Computed values

With r²SCAN+rVV10, we obtain for the Oᵢ defect in trigonal tellurium in P3₁21, #152 a net atomic charge of O from Bader analysis, defect charge state 0 of -1.17 e. With HSE06 on r²SCAN geometries, we obtain for an In atom (neighbours O at 2.05, 2.14, 2.16, 2.16 and 2.26 Å; nearest metal Ga at 2.97 Å; 2.91 Å from the defect) at interstitial H (charge 0; as H on metal; nearest metals Ga at 1.7 Å, Ga at 2.7 Å, In at 2.9 Å, Ga at 3.0 Å and Ga at 3.1 Å) in amorphous In-Ga-Zn oxide (In:Ga:Zn = 1:2:1) (remark: a learned potential made the glass; this form is never the stable one in HSE06) a N_s↑ − N_s↓ in the atom's PAW sphere of -0.001 electrons, a p-electron spin moment of the atom within its PAW sphere of -0.001 electrons and a local d spin magnetization in the PAW sphere of 0.000 electrons.